First-principles data

Si(111), with one OH on each top Si atom, etch step (*Si)3Si(OH) + HBr(g) → (*Si)3SiBr + H2O(g) (HBr replacing OH), 1.15 nm² cell
functional: HSE06-D3(BJ)//r2SCAN+rVV10 with a CCSD(T) cluster correction
remark: r2SCAN+rVV10 missed its lab check on barriers; a higher saddle may lie on the way; the saddle covers only a later part of the step; the saddle covers only part of the step
reverse activation energy relative to the adsorbed products: 0.62 eV